## Co1 Fe1 Mg1 P2 [I-4m2]
r2SCAN results
average Bader volume per Mg atom: 5.6 Å3
average Bader volume per Fe atom: 11.7 Å3
average Bader volume per Co atom: 11.9 Å3
average Bader volume per P atom: 16.8 Å3

## Mn3Pd4Ga [I4/mmm]
r2SCAN results
average Bader volume per Mn atom: 11.4 Å3
average Bader volume per Pd atom: 17.7 Å3
average Bader volume per Ga atom: 12.7 Å3

## SrGa3Al4 [P4/mmm]
r2SCAN results
average Bader volume per Sr atom: 19.4 Å3
average Bader volume per Ga atom: 28.6 Å3
average Bader volume per Al atom: 14.1 Å3

## Ag3 Sr1 Y2 [P4/mmm]
r2SCAN results
average Bader volume per Sr atom: 21.3 Å3
average Bader volume per Y atom: 17.3 Å3
average Bader volume per Ag atom: 32.4 Å3

## In1 La1 Se3 Zn1 [P2_1/m]
r2SCAN+rVV10 results
average Bader volume per La atom: 21.9 Å3
average Bader volume per Zn atom: 13.9 Å3
average Bader volume per In atom: 30.4 Å3
average Bader volume per Se atom: 32.0 Å3

## tricalcium diarsenide [R-3c]
r2SCAN+rVV10 results
average Bader volume per Ca atom: 16.5 Å3
average Bader volume per As atom: 52.1 Å3

## La2RuAgIn [P21/m]
r2SCAN results
average Bader volume per La atom: 25.0 Å3
average Bader volume per Ru atom: 24.4 Å3
average Bader volume per Ag atom: 30.6 Å3
average Bader volume per In atom: 26.0 Å3

## Pt3 Y2 Zn1 [Fmmm]
r2SCAN results
average Bader volume per Y atom: 14.7 Å3
average Bader volume per Pt atom: 25.4 Å3
average Bader volume per Zn atom: 15.2 Å3